We ran DD-PBE0 on ZnCd5S5Se [Cm] and found that its theoretical widest gap near the Fermi level is 2.252 eV and its theoretical gap between filled and empty levels is 2.252 eV.
When Engel's salt (KMgH9C2O10) is calculated with hybrid DFT (HSE06), the theoretical widest gap near the Fermi level is 6.770 eV and the theoretical gap between filled and empty levels is 6.770 eV.
We ran DFT-PBEsol on YSnF7 (yttrium tin fluoride) [P2_1] and found that its theoretical widest gap near the Fermi level is 4.994 eV and its theoretical gap between filled and empty levels is 4.994 eV.
When a substitutional Sb impurity at the Hf site in HZO [I4_1md] (1 in 4) is calculated with hybrid DFT (HSE06), the theoretical widest gap near the Fermi level is 2.704 eV, the theoretical gap between filled and empty levels is 1.032 eV, the net spin moment of the cell is 1 μB and the largest spin moment on one atom is 0.206 μB.